Simulation summary

When CuCdGaS3 in Cm (on the lattice of CuCdAlS3) is calculated with hybrid DFT (HSE06), the calculated direct band gap is 1.490 eV.
We ran DFT (LDA) on cubic ZrNi4Zn in F-43m and found that its cell volume per atom is 12.0 Å3/atom.
We ran PET-MAD-S 1.6 (machine-learned potential) on RbNaCd2P2 in P4mm (remark: without LO-TO splitting) and found that its maximum zone-center phonon frequency (no LO-TO splitting) is 255 cm-1.
We ran DFT (r2SCAN) on rhombohedral Sc2PbSnO6 in R3 and found that its calculated bandgap is 2.81 eV.
When CaRh2InSi in I4mm (at 5 GPa) is calculated with DFT (PBEsol), the cell volume per atom is 17.9 Å3/atom.
We ran DFT (PBEsol) on K2TeBr4 in I4/mmm (on the lattice of K2TeI4) (remark: without LO-TO splitting) and found that its maximum zone-center phonon frequency (no LO-TO splitting) is 156 cm-1.
When Ba2HfTiRh2Sb4 in C222 is calculated with AM05, the cell volume per atom is 25.7 Å3/atom.
When tetragonal Cs2Ca2SbBi in P4mm is calculated with DFT (r2SCAN), the calculated direct band gap is 1.910 eV.